Calculated properties

We ran r2SCAN meta-GGA on a Se_O center (site 1 of 3) in calcium metavanadate (space group #12) (1 in 36) and found that its a-axis length is 10.46 angstrom, its cell length b is 3.626 angstrom, its c is 7.177 angstrom, its mean dopant–nearest-neighbour distance is 2.189 angstrom and its relative change in volume per atom is 3.623 %.

When a Si_Ge center in GST-124 (space group #160) (1 in 4) is calculated with rev-vdW-DF2, the a-axis length is 4.239 angstrom, the average distance from the impurity site to the 3 nearest atoms is 2.748 angstrom and the relative change in volume per atom is -0.660 %.

We ran r2SCAN meta-GGA on a Bi_Si center in Li₄Ca₂MgSi₂N₆ (space group #12) (1 in 4) and found that its a-axis length is 6.081 angstrom, its cell length b is 10.11 angstrom, its c is 5.650 angstrom, its average distance from the impurity site to the 4 nearest atoms is 2.188 angstrom and its relative change in volume per atom is 8.213 %.

When a Se_Te center in FrTe (space group #55) (1 in 16) is calculated with HSE06 hybrid DFT, the a-axis length is 6.382 angstrom, the cell length b is 12.02 angstrom, the c is 5.092 angstrom, the mean dopant–nearest-neighbour distance is 2.592 angstrom and the relative change in volume per atom is -0.043 %.